Simulation summary

With DFT (PBEsol), we obtain for a neutral Co vacancy in Fe3Co2Ni (Cmmm) (24-atom cell) a density of states within about 0.4 eV of the Fermi level of 0.903 states/eV per atom, a spin polarisation near the Fermi level of -64.88 %, a net spin moment of the cell of 48.12 μB and a largest spin moment on one atom of 2.845 μB. Calculations on a neutral aluminum vacancy defect in Cu2ScAlO4 (P2/m) (32 atoms per supercell) with vdW-DF-C09 (remark: doubtful) yield a net spin moment of the cell of 0.093 μB and a largest spin moment on one atom of 0.045 μB.